Calculated properties

Crystal & Symmetry & System & Theory & Result \\
\hline
Na2TeO3 (sodium tellurite) & P21/c, monoclinic & gap: HSE06, wavelength: 589, thickness: 500 & r2SCAN & calculated EP at the smallest direct gap 0.24 eV \\
Sr6HfO8 & Fm-3m, cubic & gap: G0W0, wavelength: 193, thickness: 500 & r2SCAN & calculated EP at the smallest direct gap 4.21 eV \\
CdBe4Te5 & I-4m2, tetragonal & - & r2SCAN & calculated EP at the smallest direct gap 0.07 eV \\
Hf2ZrN4 & Pnma, orthorhombic & - & r2SCAN & calculated EP at the smallest direct gap 0.00 eV \\
In2SeS & P3m1, trigonal & - & r2SCAN & calculated EP at the smallest direct gap 2.72 eV \\
Cu2GeSeS2 & Cc, monoclinic & - & r2SCAN+rVV10 & calculated EP at the smallest direct gap 1.31 eV \\
Cu2CoSiO5 & C2/m & - & r2SCAN+U & calculated EP at the smallest direct gap 0.04 eV; calculated offset of the absorption edge above Eg 0.23 eV; optical anisotropy Δn (589 nm) 0.165; n(589 nm) 2.23 \\
Ca(N3)2 (calcium azide) & Fddd, orthorhombic & - & r2SCAN & calculated EP at the smallest direct gap 0.01 eV \\
AlGeO3 & P-31m & gap: HSE06, wavelength: 193, thickness: 500 & r2SCAN & calculated EP at the smallest direct gap 3.69 eV \\
Mo2TeSe3 & P3m1, trigonal & - & r2SCAN & calculated EP at the smallest direct gap 0.13 eV \\
In4Se3 (tetraindium triselenide) & Pnnm, orthorhombic & gap: HSE06, wavelength: 589, thickness: 500 & r2SCAN+rVV10 & calculated EP at the smallest direct gap 1.80 eV \\
SbSiTe3 & R-3 & - & r2SCAN & calculated EP at the smallest direct gap 0.76 eV \\
Ba2SrTeO6 & R-3 & gap: HSE06, wavelength: 180, thickness: 500 & r2SCAN & calculated EP at the smallest direct gap 0.00 eV \\
NaSbTe2 & R-3m, rhombohedral & - & r2SCAN & calculated EP at the smallest direct gap 0.71 eV \\
rhodochrosite (manganese carbonate) & - & - & r2SCAN & calculated EP at the smallest direct gap 0.47 eV \\
CuPt-type InGaP2 & - & gap: HSE06, wavelength: 589, thickness: 500 & r2SCAN & calculated EP at the smallest direct gap 4.12 eV \\
InGaSe3 & P61, hexagonal & - & r2SCAN+rVV10 & calculated EP at the smallest direct gap 1.98 eV \\
Cu2MgGeSe4 & I-42m, tetragonal & - & r2SCAN+rVV10 & calculated EP at the smallest direct gap 2.56 eV \\
P2O5 (phosphorus pentoxide) & Fdd2, orthorhombic & - & r2SCAN & calculated EP at the smallest direct gap 0.01 eV \\
NiTeO4 & P21/c, monoclinic & - & r2SCAN+U & calculated EP at the smallest direct gap 0.00 eV; calculated offset of the absorption edge above Eg 0.63 eV; optical anisotropy Δn (589 nm) 0.068; n(589 nm) 2.31 \\
rutile SnO2 & P42/mnm & - & r2SCAN & calculated EP at the smallest direct gap 0.00 eV \\
GeVO4 & I41md & - & r2SCAN+U & calculated EP at the smallest direct gap 0.01 eV; calculated offset of the absorption edge above Eg 0.30 eV; optical anisotropy Δn (589 nm) 0.050; n(589 nm) 2.90 \\
La3VO6 & Cmc21, orthorhombic & - & r2SCAN+U & calculated EP at the smallest direct gap 0.00 eV; calculated offset of the absorption edge above Eg 0.26 eV; optical anisotropy Δn (589 nm) 0.069; n(589 nm) 2.15 \\
InAlO3 & P63/mmc, hexagonal & - & r2SCAN & calculated EP at the smallest direct gap 3.08 eV \\